the transition state of the gas-phase silylation WH2Cp2 + SiH4 → WH2(SiH3)Cp + CpH, singlet path, step 1 of 2 by ωB97X-D3(BJ) -> H-C distance (bond that the reaction forms) 2.66 Å, H-C Mayer bond order (bond that the reaction forms) 0.00
gaseous Si(vinyl)3, name: trivinylsilicon by ωB97M-V//ωB97X-D3(BJ) (remark: not checked against measurements) -> vertical ionization energy 6.56 eV, adiabatic ionization energy 5.92 eV, vertical electron affinity 0.80 eV, adiabatic electron affinity 1.35 eV, anion vertical detachment energy 1.89 eV
amorphous 3:1:2 indium-gallium-zinc oxide, Zn atom (bonded to 4 O; 2.58 Å from the defect) at interstitial H (charge -1; as a hydroxyl; nearest metals Zn at 2.4 Å, Zn at 2.4 Å, Zn at 2.6 Å, In at 2.6 Å and In at 2.7 Å) by HSE06 on r2SCAN geometries (remark: such values missed their lab check; a learned potential made the glass; it may ionize in a larger cell; metals trap two of the electrons, and in HSE06 such forms are almost never as stable as charge +1) -> quadrupole coupling C_Q of ⁶⁷Zn 16.9 MHz
the reaction Ru(acac)2* → Ru(acac)* + acac* on Al-terminated RuAl(100), acac: acetylacetonate by r2SCAN+rVV10//rev-vdW-DF2 (remark: the same calculation in rev-vdW-DF2 missed its lab check) -> activation barrier from the adsorbed reactant 0.90 eV
baddeleyite-type hafnia, Mo atom occupying a Hf lattice site, overall spin moment 1 μB when the defect charge is +1, 2 μB when it is 0 by HISS (remark: such values missed their lab check) -> emission width at 0 K (electron capture at charge +1) 0.60 eV
Si4O5N2 on Si(001), Si dangling bond (backed by three Si, a model of the Pb1 centre) with B in place of the Si near the interface, 1.1 Å into the Si from interface 2 by r2SCAN (remark: one site in one model; not checked against measurements) -> passivation reaction energy (negative if exothermic) exchanging atoms with α-rhombohedral B and Si (Fermi level at mid-gap of Si) 0.12 eV
low-density a-InGaZnO4 (ρ = 4.75 g/cm³), O atom (neighbours Ga at 1.86 Å (which has 4 O), In at 2.04 Å (5 O), In at 2.12 Å (4 O); 2.6 Å from the defect) at an O vacancy holding one H (charge 0; as H on metal; the missing O was bonded to 2 In and 1 Ga; nearest metals Ga at 1.7 Å, In at 2.7 Å, Zn at 3.3 Å, Ga at 3.3 Å and In at 3.4 Å) by r2SCAN (remark: not checked against measurements; a learned potential made the glass) -> isotropic ¹⁷O hyperfine coupling -51.3 MHz, principal ¹⁷O hyperfine value (smallest in size) -41.2 MHz, principal ¹⁷O hyperfine value (middle in size) -41.5 MHz, principal ¹⁷O hyperfine value (largest in size) -71.4 MHz
decomposition of surface-bound cyclo[C(C(C)(CH3))CHCHC(CH3)CHCH] to adsorbed cyclo[C(C(C)(CH3))CHCHC(CH2)CHCH] and adsorbed H over Ru(0001) by harmonic transition-state theory on r2SCAN+rVV10//rev-vdW-DF2 (remark: the same calculation in rev-vdW-DF2 missed its lab check on barriers) -> log10 of the forward rate constant in s⁻¹ (200 °C) 8.5, log10 of the forward rate constant in s⁻¹ (300 °C) 9.2, log10 of the forward rate constant in s⁻¹ (400 °C) 9.7, log10 of the backward rate constant in s⁻¹ (300 °C, per site at unit coverages) 5.0